Relaxed structures from a DFT study of Mo on Si's site at the C core of the Frank partial of vacancy type in SiC (P63mc)

They can include metastable forms and reference structures, such as a clean host or a free molecule. Learned potentials proposed many of the starting structures, and made any amorphous part.

The defect in the dipole's cell (C360MoSi359, charge +1, net moment 1 μB), relaxed in r2SCAN:
720
Lattice="15.9459 -19.0004 0.0069 16.0182 19.0004 0.1043 0 0 12.3107" pbc="T T T"
Si 21.262 -10.874 0.046
C 15.936 -9.073 0.032
C 14.196 -6.489 0.049
C 21.252 -8.99 0.054
Si 19.472 -8.429 0.05
C 19.481 -6.543 0.072
Si 15.983 -5.929 0.067
Si 21.236 -5.862 0.075
C 16.03 -4.059 0.102
C 21.253 -3.997 0.094
C 10.712 -3.717 0.062
Si 17.795 -3.437 0.109
Si 12.552 -3.341 0.099
C 17.871 -1.564 0.148
C 8.995 2.891 0.117
Si 10.746 3.764 0.147
Si 21.248 3.988 0.146
Si 16.033 4.057 0.149
C 10.693 5.615 0.114
Si 7.119 5.769 0.066
C 21.275 5.849 0.106
C 16.01 5.93 0.121
Si 12.463 6.383 0.116
Si 17.771 6.57 0.115
C 7.126 7.667 0.065
C 12.47 8.258 0.096
C 17.768 8.462 0.091
Si 10.663 8.691 0.086
Si 15.992 9.079 0.091
C 10.664 10.569 0.065
C 12.689 -1.513 0.179
Si 10.982 -0.874 0.218
Si 16.133 -0.935 0.157
Si 21.358 -0.913 0.15
C 16.121 0.93 0.188
Si 14.388 1.551 0.2
Si 19.538 1.551 0.22
C 14.292 3.41 0.157
C 19.491 3.421 0.154
C 11.03 0.917 0.273
C 21.274 0.916 0.302
Si 9.218 1.057 0.338
Mo 6.512 0.32 1.128
C 25.258 0.461 1.347
C 8.002 -3.349 1.411
Si 4.456 -2.316 1.43
C 4.462 -0.381 1.383
Si 0.785 0.325 1.433
C 16.783 -16.751 1.476
C 18.617 -14.195 1.527
C 13.233 -14.038 1.503
Si 15.03 -13.487 1.517
C 15.042 -11.569 1.545
C 9.731 -11.101 1.519
Si 13.285 -10.824 1.538
C 7.945 -8.393 1.502
Si 11.515 -8.152 1.539
C 6.164 -5.686 1.48
Si 7.972 -5.255 1.465
C 2.627 -2.91 1.451
Si 24.227 -1.102 1.54
C 30.892 -0.305 1.541
Si 27.185 0.532 1.481
C 6.37 2.428 1.517
Si 2.661 2.884 1.48
Si 20.399 -13.5 1.557
C 20.4 -11.577 1.578
Si 18.605 -10.989 1.565
C 18.597 -9.092 1.583
C 13.266 -8.931 1.555
C 23.925 -8.74 1.602
Si 16.829 -8.454 1.578
Si 22.118 -8.299 1.598
C 16.844 -6.566 1.603
C 22.118 -6.433 1.611
C 11.521 -6.269 1.556
Si 18.61 -5.934 1.614
Si 13.341 -5.835 1.59
Si 23.866 -5.707 1.602
C 18.646 -4.062 1.641
C 13.397 -3.984 1.634
C 23.844 -3.888 1.598
Si 15.183 -3.419 1.646
Si 20.396 -3.403 1.642
Si 9.818 -3.03 1.601
Si 25.497 -2.974 1.593
C 29.11 -2.932 1.568
C 27.365 2.521 1.565
Si 29.186 3.027 1.579
Si 8.054 3.377 1.633
Si 23.877 3.799 1.578
C 8.041 5.257 1.62
C 23.932 5.645 1.589
Si 25.753 6.001 1.603
Si 9.786 6.119 1.645
Si 20.414 6.505 1.643
C 9.8 7.994 1.628
Si 7.983 8.386 1.607
C 15.123 8.423 1.634
C 20.416 8.388 1.622
Si 23.994 8.717 1.609
Si 13.331 8.946 1.631
Si 18.655 9.074 1.626
C 13.32 10.844 1.608
C 18.641 10.973 1.607
Si 11.512 11.304 1.603
Si 22.201 11.403 1.604
Si 16.857 11.631 1.605
C 11.497 13.217 1.59
C 16.84 13.553 1.585
Si 13.218 14.09 1.582
Si 18.636 14.167 1.58
Si 14.971 16.755 1.558
C 15.273 -1.553 1.693
C 20.489 -1.542 1.683
Si 13.548 -0.917 1.715
Si 18.731 -0.936 1.691
C 13.556 0.926 1.745
C 18.693 0.928 1.748
Si 16.957 1.562 1.726
C 11.677 3.324 1.699
C 16.894 3.438 1.692
C 22.091 3.359 1.689
Si 13.413 3.993 1.691
Si 18.641 4.055 1.689
C 13.372 5.843 1.66
C 18.64 5.93 1.657
Si 15.127 6.538 1.657
C 9.923 -1.185 1.767
Si 11.82 1.511 1.793
Si 22.166 1.514 1.88
C 8.717 -0.107 2.031
C 7.326 -0.659 2.627
Si 24.478 1.275 2.833
Si 7.181 -2.593 2.926
Si 3.548 0.303 2.932
C 14.04 -16.691 3.009
Si 15.871 -16.096 3.02
Si 12.381 -13.298 3.047
Si 8.849 -7.862 3.042
C 8.835 -5.962 3.022
Si 5.307 -4.968 3.014
C 5.342 -3.019 2.979
C 1.707 -0.324 2.967
C 28.059 -0.269 3.043
C 3.588 2.243 3.009
C 15.913 -14.171 3.052
Si 17.709 -13.551 3.069
C 17.717 -11.633 3.098
C 12.384 -11.385 3.072
Si 15.941 -10.967 3.09
Si 21.262 -10.874 3.127
Si 10.637 -10.574 3.061
C 15.935 -9.072 3.11
C 21.252 -8.989 3.132
C 10.601 -8.682 3.071
Si 14.179 -8.367 3.101
Si 19.472 -8.429 3.128
Si 24.799 -8.035 3.143
C 14.196 -6.488 3.126
C 19.481 -6.543 3.149
C 24.8 -6.165 3.14
Si 15.983 -5.929 3.145
Si 10.662 -5.58 3.094
Si 26.522 -5.264 3.136
C 10.707 -3.71 3.14
Si 22.991 -3.314 3.137
C 26.493 -3.335 3.129
Si 28.158 -2.332 3.102
C 23.155 -1.418 3.111
Si 29.957 0.357 3.077
Si 5.392 2.957 3.055
C 24.697 3.092 3.095
Si 26.543 3.324 3.113
C 5.376 4.903 3.096
C 26.601 5.246 3.138
Si 7.117 5.768 3.15
Si 23.074 6.326 3.14
C 7.126 7.668 3.146
C 23.076 8.2 3.147
C 10.664 10.569 3.145
C 21.302 10.84 3.146
C 15.974 10.981 3.148
Si 14.175 11.554 3.144
Si 19.536 11.579 3.144
C 14.147 13.495 3.125
C 19.525 13.499 3.123
Si 15.928 14.187 3.12
C 15.902 16.117 3.1
Si 17.724 16.748 3.09
Si 21.236 -5.862 3.153
C 16.03 -4.059 3.179
C 21.253 -3.997 3.172
Si 17.795 -3.437 3.186
Si 12.548 -3.34 3.175
C 17.87 -1.564 3.225
Si 16.131 -0.935 3.233
Si 21.358 -0.913 3.228
C 8.982 2.877 3.191
C 14.292 3.41 3.234
C 19.491 3.421 3.232
Si 10.736 3.758 3.226
Si 21.248 3.988 3.224
Si 16.033 4.057 3.227
C 10.69 5.612 3.192
C 21.275 5.849 3.184
C 16.009 5.93 3.199
Si 12.461 6.381 3.195
Si 17.771 6.57 3.192
C 12.469 8.257 3.174
C 17.768 8.462 3.169
Si 10.662 8.69 3.165
Si 21.32 8.949 3.157
Si 15.992 9.078 3.169
C 12.675 -1.511 3.251
Si 10.964 -0.876 3.297
C 11.019 0.913 3.349
C 16.119 0.93 3.264
Si 14.385 1.551 3.275
Si 19.539 1.551 3.297
C 21.274 0.916 3.38
Si 9.206 1.038 3.453
Si 6.277 0.269 4.338
C 4.466 -0.358 4.445
C 25.258 0.461 4.425
Si 7.971 -5.251 4.548
C 8 -3.346 4.497
C 2.625 -2.904 4.527
Si 4.449 -2.315 4.506
Si 0.779 0.325 4.512
C 16.781 -16.751 4.554
C 18.616 -14.196 4.605
C 13.233 -14.038 4.581
Si 15.03 -13.487 4.595
Si 20.398 -13.499 4.638
C 15.042 -11.569 4.623
C 9.73 -11.101 4.597
Si 18.604 -10.989 4.644
Si 13.285 -10.823 4.615
C 13.266 -8.931 4.633
C 7.945 -8.393 4.581
Si 11.515 -8.151 4.616
C 11.521 -6.267 4.632
C 6.164 -5.685 4.559
C 29.11 -2.932 4.646
Si 24.227 -1.102 4.617
C 30.889 -0.306 4.621
Si 27.185 0.532 4.559
C 6.335 2.3 4.57
C 27.365 2.52 4.643
Si 2.658 2.883 4.556
Si 14.97 16.755 4.636
C 20.399 -11.577 4.659
C 18.597 -9.092 4.661
C 23.925 -8.742 4.681
Si 16.829 -8.454 4.656
Si 22.118 -8.3 4.676
C 16.844 -6.566 4.68
C 22.118 -6.433 4.689
Si 18.61 -5.935 4.691
Si 13.341 -5.834 4.667
Si 23.866 -5.707 4.68
C 18.646 -4.062 4.718
C 13.397 -3.983 4.71
C 23.844 -3.888 4.676
Si 15.183 -3.419 4.723
Si 20.397 -3.403 4.719
Si 9.816 -3.022 4.685
Si 25.497 -2.974 4.671
Si 29.186 3.026 4.657
Si 8.034 3.32 4.711
Si 23.877 3.798 4.655
C 8.027 5.226 4.697
C 23.932 5.645 4.667
C 13.371 5.841 4.738
C 18.64 5.93 4.735
Si 25.753 6.001 4.68
Si 9.779 6.106 4.723
Si 15.126 6.537 4.734
Si 20.414 6.505 4.721
C 9.797 7.987 4.706
Si 7.983 8.384 4.686
C 15.123 8.423 4.712
C 20.416 8.388 4.7
Si 23.993 8.717 4.687
Si 13.331 8.945 4.709
Si 18.655 9.074 4.704
C 13.32 10.843 4.687
C 18.64 10.973 4.686
Si 11.512 11.303 4.681
Si 22.201 11.404 4.683
Si 16.857 11.632 4.683
C 11.496 13.217 4.668
C 16.84 13.554 4.663
Si 13.217 14.09 4.66
Si 18.636 14.168 4.658
C 15.27 -1.553 4.768
C 20.49 -1.543 4.76
Si 13.543 -0.917 4.79
Si 18.731 -0.936 4.768
C 13.557 0.925 4.82
C 18.693 0.928 4.825
Si 16.957 1.562 4.802
C 11.675 3.319 4.774
C 16.894 3.438 4.769
C 22.091 3.359 4.767
Si 13.41 3.991 4.768
Si 18.641 4.055 4.766
C 9.932 -1.182 4.868
Si 11.818 1.505 4.867
Si 22.166 1.514 4.958
C 8.75 -0.072 5.105
C 7.271 -0.561 5.656
Si 24.478 1.275 5.91
Si 7.173 -2.522 5.978
C 1.711 -0.325 6.043
Si 3.546 0.308 6.015
C 14.04 -16.691 6.087
Si 15.87 -16.096 6.098
C 15.912 -14.172 6.13
Si 17.709 -13.552 6.147
Si 12.381 -13.298 6.124
C 12.384 -11.385 6.15
Si 10.637 -10.573 6.139
C 10.602 -8.681 6.149
Si 8.849 -7.86 6.12
C 8.836 -5.961 6.1
Si 5.311 -4.958 6.089
C 5.343 -3.008 6.052
C 28.059 -0.269 6.121
C 3.581 2.24 6.089
Si 5.39 2.922 6.121
C 17.716 -11.634 6.176
Si 15.941 -10.968 6.168
Si 21.263 -10.877 6.205
C 15.936 -9.073 6.187
C 21.253 -8.992 6.21
Si 14.179 -8.367 6.178
Si 19.473 -8.431 6.206
Si 24.799 -8.036 6.22
C 14.197 -6.489 6.203
C 19.481 -6.544 6.227
C 24.801 -6.166 6.217
Si 15.983 -5.93 6.222
Si 21.236 -5.862 6.231
Si 10.664 -5.579 6.171
Si 26.522 -5.264 6.214
C 21.253 -3.997 6.25
C 10.71 -3.711 6.218
Si 22.991 -3.314 6.214
C 26.493 -3.335 6.207
Si 28.158 -2.332 6.18
C 23.154 -1.418 6.188
Si 29.957 0.356 6.156
C 24.697 3.092 6.173
Si 26.543 3.324 6.191
C 5.38 4.878 6.165
C 26.601 5.246 6.215
Si 7.115 5.755 6.225
Si 23.073 6.326 6.218
C 7.127 7.659 6.222
C 23.076 8.2 6.224
C 17.768 8.462 6.247
Si 10.661 8.687 6.242
Si 21.32 8.95 6.235
Si 15.992 9.078 6.246
C 10.664 10.566 6.222
C 21.303 10.841 6.224
C 15.974 10.981 6.226
Si 14.175 11.554 6.221
Si 19.537 11.581 6.221
C 14.148 13.495 6.202
C 19.528 13.504 6.201
Si 15.928 14.187 6.199
C 15.902 16.117 6.178
Si 17.723 16.749 6.169
C 16.031 -4.059 6.255
Si 17.795 -3.437 6.263
Si 12.551 -3.34 6.253
C 17.871 -1.564 6.301
C 12.685 -1.512 6.332
Si 16.133 -0.935 6.308
Si 21.357 -0.913 6.305
C 16.122 0.93 6.34
Si 14.388 1.55 6.349
C 8.985 2.869 6.272
C 14.291 3.409 6.311
C 19.491 3.421 6.309
Si 10.735 3.753 6.303
Si 21.248 3.988 6.301
Si 16.032 4.057 6.304
C 10.689 5.608 6.269
C 21.275 5.849 6.262
C 16.009 5.929 6.277
Si 12.46 6.379 6.272
Si 17.771 6.57 6.27
C 12.469 8.256 6.251
Si 10.976 -0.874 6.378
C 11.036 0.916 6.434
Si 19.538 1.551 6.374
C 21.274 0.916 6.457
Si 9.223 1.032 6.532
Si 6.336 0.24 7.381
C 4.488 -0.357 7.513
C 25.258 0.461 7.502
C 16.781 -16.752 7.633
C 6.166 -5.68 7.634
Si 7.972 -5.236 7.617
C 8 -3.325 7.559
C 2.628 -2.903 7.605
Si 4.454 -2.311 7.581
Si 0.784 0.325 7.591
Si 27.184 0.532 7.637
C 6.346 2.289 7.646
Si 2.658 2.881 7.636
C 18.616 -14.198 7.683
C 13.232 -14.038 7.659
Si 15.029 -13.487 7.673
Si 20.402 -13.512 7.711
C 15.041 -11.569 7.701
C 20.401 -11.585 7.735
C 9.73 -11.101 7.674
Si 18.606 -10.993 7.721
Si 13.285 -10.824 7.693
C 18.598 -9.094 7.738
C 13.267 -8.931 7.71
Si 16.83 -8.455 7.733
C 7.945 -8.393 7.657
Si 11.516 -8.152 7.693
C 11.523 -6.269 7.709
Si 13.343 -5.835 7.743
Si 25.497 -2.974 7.749
C 29.11 -2.932 7.724
Si 24.227 -1.102 7.695
C 30.892 -0.306 7.699
C 27.365 2.52 7.72
Si 29.186 3.027 7.735
Si 23.877 3.798 7.733
C 23.932 5.645 7.745
C 11.497 13.217 7.746
C 16.842 13.555 7.741
Si 13.218 14.09 7.738
Si 18.638 14.17 7.735
Si 14.971 16.755 7.714
C 23.925 -8.743 7.758
Si 22.119 -8.3 7.753
C 16.844 -6.566 7.758
C 22.118 -6.434 7.766
Si 18.61 -5.935 7.769
Si 23.866 -5.707 7.757
C 18.646 -4.062 7.796
C 13.401 -3.985 7.786
C 23.844 -3.888 7.754
Si 15.186 -3.419 7.8
Si 20.396 -3.403 7.797
Si 9.819 -3.021 7.76
C 15.28 -1.554 7.845
C 20.489 -1.543 7.837
Si 18.73 -0.937 7.845
Si 8.034 3.316 7.785
C 16.893 3.438 7.846
C 22.091 3.358 7.844
Si 13.413 3.993 7.845
Si 18.641 4.054 7.844
C 8.028 5.221 7.775
C 13.372 5.842 7.815
C 18.64 5.93 7.812
Si 25.753 6.001 7.758
Si 9.778 6.104 7.8
Si 15.127 6.538 7.812
Si 20.414 6.505 7.799
C 9.797 7.985 7.783
Si 7.983 8.381 7.762
C 15.123 8.423 7.79
C 20.416 8.388 7.778
Si 23.993 8.717 7.765
Si 13.331 8.945 7.786
Si 18.655 9.075 7.781
C 13.32 10.843 7.764
C 18.641 10.974 7.764
Si 11.512 11.302 7.758
Si 22.202 11.407 7.759
Si 16.858 11.632 7.761
C 9.945 -1.185 7.949
Si 13.557 -0.917 7.865
C 13.569 0.925 7.898
C 18.693 0.927 7.902
Si 11.835 1.51 7.942
Si 16.957 1.562 7.88
C 11.678 3.322 7.852
Si 22.166 1.514 8.036
C 8.755 -0.096 8.195
C 7.294 -0.575 8.737
Si 24.478 1.275 8.988
C 5.349 -3.008 9.129
Si 7.181 -2.529 9.054
C 1.723 -0.324 9.121
Si 3.566 0.306 9.088
C 14.04 -16.691 9.165
Si 15.871 -16.096 9.176
C 15.913 -14.171 9.208
Si 17.709 -13.552 9.224
Si 12.381 -13.298 9.202
C 12.384 -11.385 9.227
Si 15.941 -10.968 9.245
Si 10.637 -10.573 9.216
C 10.602 -8.681 9.226
Si 8.849 -7.86 9.195
C 8.838 -5.96 9.171
Si 10.666 -5.583 9.246
Si 5.313 -4.957 9.166
C 28.059 -0.269 9.199
Si 29.958 0.357 9.234
C 3.587 2.237 9.168
Si 5.397 2.913 9.192
C 5.384 4.873 9.244
Si 17.728 16.749 9.247
C 17.716 -11.635 9.253
Si 21.264 -10.877 9.279
C 15.936 -9.073 9.265
C 21.253 -8.992 9.287
Si 14.179 -8.367 9.256
Si 19.473 -8.431 9.283
Si 24.799 -8.035 9.297
C 14.197 -6.489 9.281
C 19.481 -6.544 9.305
C 24.801 -6.166 9.295
Si 15.983 -5.93 9.3
Si 21.236 -5.862 9.308
Si 26.522 -5.264 9.291
C 16.031 -4.059 9.334
C 21.252 -3.997 9.327
C 10.717 -3.717 9.29
Si 17.795 -3.437 9.341
Si 12.557 -3.342 9.328
Si 22.991 -3.314 9.292
C 26.494 -3.335 9.285
Si 28.158 -2.331 9.258
C 23.154 -1.418 9.266
C 24.697 3.092 9.251
Si 26.543 3.324 9.269
C 26.601 5.246 9.293
C 10.689 5.609 9.347
Si 7.116 5.756 9.3
C 21.275 5.849 9.339
Si 23.073 6.326 9.295
Si 12.461 6.38 9.349
Si 17.771 6.57 9.348
C 7.127 7.659 9.299
C 23.076 8.2 9.302
C 12.469 8.256 9.329
C 17.768 8.462 9.324
Si 10.661 8.687 9.319
Si 21.32 8.951 9.312
Si 15.992 9.079 9.324
C 10.664 10.567 9.299
C 21.304 10.843 9.3
C 15.975 10.982 9.303
Si 14.175 11.555 9.299
Si 19.538 11.582 9.299
C 14.148 13.496 9.28
C 19.53 13.504 9.278
Si 15.929 14.188 9.276
C 15.905 16.118 9.256
C 17.872 -1.564 9.38
C 12.704 -1.516 9.405
Si 11.003 -0.875 9.444
Si 16.134 -0.936 9.388
Si 21.357 -0.913 9.383
C 16.123 0.929 9.42
Si 14.39 1.55 9.43
C 8.989 2.869 9.35
C 14.293 3.409 9.389
C 19.491 3.421 9.387
Si 10.74 3.756 9.379
Si 21.248 3.988 9.379
Si 16.033 4.057 9.382
C 16.01 5.93 9.354
C 11.053 0.915 9.504
C 21.274 0.916 9.535
Si 19.538 1.551 9.452
Si 9.248 1.039 9.595
Si 6.349 0.242 10.463
C 8.014 -3.343 10.631
C 4.509 -0.361 10.596
C 25.258 0.461 10.58
C 16.784 -16.751 10.71
C 13.232 -14.038 10.736
C 7.946 -8.392 10.734
C 6.168 -5.682 10.712
Si 7.977 -5.248 10.692
C 2.633 -2.901 10.684
Si 4.462 -2.315 10.659
Si 0.788 0.326 10.667
Si 27.185 0.532 10.714
C 6.358 2.291 10.739
Si 2.661 2.881 10.714
C 18.617 -14.197 10.76
Si 15.03 -13.487 10.75
Si 20.399 -13.504 10.783
C 15.042 -11.569 10.778
C 20.4 -11.58 10.809
C 9.731 -11.101 10.752
Si 18.605 -10.99 10.798
Si 13.286 -10.824 10.771
C 18.598 -9.093 10.816
C 13.267 -8.931 10.788
C 23.925 -8.742 10.835
Si 16.829 -8.455 10.811
Si 22.118 -8.3 10.83
Si 11.516 -8.153 10.771
C 16.844 -6.566 10.836
C 22.118 -6.433 10.844
C 11.522 -6.269 10.787
Si 18.61 -5.935 10.846
Si 13.342 -5.835 10.822
Si 23.866 -5.707 10.834
C 23.844 -3.888 10.831
Si 9.834 -3.033 10.83
Si 25.497 -2.974 10.826
C 29.111 -2.931 10.802
Si 24.227 -1.102 10.773
C 30.893 -0.305 10.775
C 27.365 2.521 10.798
Si 29.186 3.027 10.812
Si 23.876 3.799 10.811
C 23.932 5.645 10.822
Si 25.753 6.001 10.836
Si 7.983 8.384 10.838
Si 23.994 8.717 10.842
C 13.32 10.844 10.841
C 18.641 10.974 10.841
Si 11.512 11.303 10.835
Si 22.202 11.406 10.837
Si 16.858 11.633 10.838
C 11.497 13.217 10.823
C 16.843 13.556 10.819
Si 13.218 14.09 10.815
Si 18.64 14.171 10.813
Si 14.972 16.756 10.792
C 18.646 -4.062 10.874
C 13.399 -3.984 10.867
Si 15.185 -3.419 10.879
Si 20.396 -3.403 10.875
C 15.277 -1.554 10.926
C 20.489 -1.543 10.916
Si 13.553 -0.918 10.948
Si 18.731 -0.937 10.924
Si 8.042 3.327 10.863
C 11.68 3.324 10.93
C 16.894 3.438 10.925
C 22.091 3.358 10.922
Si 13.415 3.994 10.923
Si 18.641 4.055 10.921
C 8.029 5.228 10.852
C 13.373 5.843 10.893
C 18.64 5.93 10.89
Si 9.781 6.108 10.877
Si 15.128 6.538 10.889
Si 20.414 6.505 10.876
C 9.798 7.987 10.861
C 15.124 8.423 10.867
C 20.417 8.388 10.855
Si 13.331 8.946 10.863
Si 18.655 9.075 10.859
C 9.987 -1.197 11
C 13.565 0.925 10.98
C 18.693 0.927 10.981
Si 11.832 1.512 11.022
Si 16.957 1.562 10.96
Si 22.166 1.514 11.113
C 8.812 -0.138 11.228
C 7.433 -0.627 11.76
Si 7.197 -2.572 12.132
Si 24.478 1.275 12.066
C 14.041 -16.691 12.242
Si 5.314 -4.961 12.244
C 5.355 -3.01 12.207
C 1.719 -0.323 12.195
Si 3.574 0.302 12.174
C 3.592 2.243 12.246
Si 15.871 -16.096 12.253
C 15.913 -14.171 12.285
Si 17.71 -13.551 12.301
Si 12.381 -13.298 12.28
C 17.717 -11.633 12.33
C 12.384 -11.385 12.305
Si 15.941 -10.968 12.323
Si 10.637 -10.573 12.294
C 10.602 -8.682 12.304
Si 14.179 -8.367 12.334
Si 8.849 -7.862 12.273
C 8.837 -5.962 12.252
Si 10.665 -5.584 12.326
Si 28.158 -2.331 12.335
C 23.154 -1.418 12.344
C 28.06 -0.269 12.276
Si 29.959 0.357 12.31
Si 5.394 2.951 12.27
C 24.697 3.092 12.328
Si 26.543 3.324 12.347
C 5.379 4.898 12.317
C 15.905 16.118 12.333
Si 17.729 16.75 12.325
Si 24.799 -8.035 12.375
C 24.8 -6.165 12.372
Si 26.522 -5.264 12.369
Si 22.991 -3.314 12.37
C 26.494 -3.335 12.362
C 26.601 5.246 12.371
Si 23.074 6.326 12.373
C 23.076 8.201 12.379
Si 21.32 8.95 12.39
C 21.303 10.841 12.377
C 15.974 10.981 12.381
Si 14.175 11.555 12.376
Si 19.538 11.581 12.376
C 14.148 13.496 12.357
C 19.53 13.503 12.356
Si 15.929 14.188 12.354
